Compound; Space group; Case; Theory; Surface energy γ [J/m^2]
AgTi3S6; R-3; (11-20) slab, 5.8 Å film; PBEsol; 0.64